## zinc-blende GaP (F-43m), Cr on Ga's site, charge 0, spin 3/2, about C3v symmetry, nucleus: P with 3 Ga at 2.35 to 2.38 Å and 1 Cr at 2.36 Å, 2.36 Å from the atom with the most spin, mean of 3 alike
HSE06 hybrid DFT results
remark: the isotropic part lacks core polarization
³¹P A-tensor principal component of least magnitude: -49.3 MHz
³¹P A-tensor principal component of second-largest magnitude: -52.5 MHz
largest-magnitude principal value of the ³¹P hyperfine tensor: -92.8 MHz